Computed values

DD-PBE0 on HSE06 geometries predicts that a complex of a hydrogen interstitial and a substitutional hafnium impurity at the aluminum site in α-alumina (R3̄c, rhombohedral) (charge +1, spin 1/2, about C1 symmetry, nucleus: O with 3 Al at 1.85 to 2.00 Å and 1 Hf at 1.99 Å, 2.33 Å from the atom with the most spin) (remark: this charge is never the stable one) has an isotropic ¹⁷O hyperfine coupling a of -3.87 MHz, an axial ¹⁷O hyperfine coupling b (A∥ = a + 2b) of -4.13 MHz, a quadrupole coupling eQVzz/h of ¹⁷O of 2.40 MHz and a net spin on the atom (in its Voronoi cell) of 0.021 electrons. r2SCAN on HSE06 geometries predicts that a complex of a substitutional scandium impurity at the zirconium site and a substitutional aluminum impurity at the zirconium site in monoclinic zirconia (P2₁/c, monoclinic) (charge -1, spin 1/2, about C1 symmetry, nucleus: O with 1 Al at 2.05 Å, 1 Zr at 2.31 Å and 1 Sc at 2.37 Å, with the most spin) (remark: this charge is never the stable one; in a test radical the isotropic part was over 25% off the all-electron value) has an isotropic ¹⁷O hyperfine coupling a of -98.8 MHz and an axial ¹⁷O hyperfine coupling b (A∥ = a + 2b) of -123 MHz. r2SCAN on HSE06 geometries gives a complex of a substitutional sulfur impurity at the oxygen site and a substitutional niobium impurity at the hafnium site in monoclinic hafnium oxide (charge -1, spin 1, on the O site with 3 Hf at a mean 2.08 Å, about C1 symmetry, nucleus: O with 3 Hf at 2.12 to 2.23 Å and 1 Nb at 2.17 Å, 2.17 Å from the atom with the most spin) (remark: in a test radical the isotropic part was over 25% off the all-electron value) an isotropic ¹⁷O hyperfine coupling a of -3.48 MHz and an axial ¹⁷O hyperfine coupling b (A∥ = a + 2b) of -2.26 MHz. HSE06 predicts that a complex of a substitutional nitrogen impurity at the oxygen site and a substitutional fluorine impurity at the oxygen site in ordered Hf₀.₅Zr₀.₅O₂ (Pc, monoclinic) (polar orthorhombic phase, Hf and Zr in alternate (001) planes, charge +1, spin 1/2, on the O site with 1 Hf and 2 Zr at a mean 2.11 Å and the O site with 2 Hf and 1 Zr at a mean 2.11 Å, about C1 symmetry, nucleus: O with 2 Hf at 2.14 to 2.23 Å and 2 Zr at 2.14 to 2.26 Å, 2.79 Å from the atom with the most spin) (remark: this charge is never the stable one) has an isotropic ¹⁷O hyperfine coupling a of -10.7 MHz, an axial ¹⁷O hyperfine coupling b (A∥ = a + 2b) of -4.18 MHz, a quadrupole coupling eQVzz/h of ¹⁷O of -1.56 MHz, a field-gradient asymmetry η of 0.30, a net spin on the atom (in its Voronoi cell) of 0.025 electrons and a net s spin on the atom (in its PAW sphere) of 0.001 electrons.